First-principles data

In₃P₂Sb [Cmc2₁] / GW (G₀W₀@r2SCAN) / calculated Eg 0.65 eV
Al2AsSb [Pmc21] / r²SCAN / formation energy per atom -0.42 eV/atom
Ge₃Se₂Te [P2₁/m], (010) face, 4.0 Å thick / HSE / calculated Eg^dir 2.061 eV
mercury indium sulfide HgIn₂S₄ [I4₁/amd], neutral In-site vacancy, 28-atom supercell / PBEsol+D3(BJ) (remark: doubtful: the moment doesn't fit the electron count, so bands are partly filled on this k-mesh) / M_tot per cell 1.3 μ_B / maximum atom-resolved spin moment 0.138 μ_B